δ-Pd2Al3 [P-3m1] | PET-OMat-S (machine-learned potential) | K<sub>0</sub>: 126 GPa
Ca<sub>5</sub>Au<sub>4</sub>Mg [P4/mmm, #123], ε_[001] = +2.4%, uniaxial | DFT (PBEsol) | theoretical electronic band gap: 0.00 eV
C<sub>8</sub>H<sub>8</sub>N<sub>4</sub>O<sub>2</sub> [P2<sub>1</sub>/c, #14], at 1.5 GPa | r2SCAN+D3(BJ)-ATM | theoretical electronic band gap: 4.57 eV
MnSeSN<sub>3</sub>Cl<sub>2</sub> [P-1, #2] | PBEsol+DMFT | theoretical electronic band gap: 0.56 eV
Sc2GeCl2 [R-3m] | HSE06+D3(BJ) | theoretical minimum direct band gap: 1.029 eV
TaIr [Pmma, #51] | DFT (PBEsol) | near-Fermi-level density of states (DOS, window half-width ≈ 0.4 eV): 0.763 states/eV per atom
Al<sub>2</sub>SnGeO<sub>7</sub> [Cm, #8] | r2SCANh | theoretical minimum direct band gap: 4.454 eV
NaAlS2 [R-3m] | HSE06 hybrid DFT (remark: doubtful) | m<sub>h</sub>* (harmonic average over directions): 0.726 m_0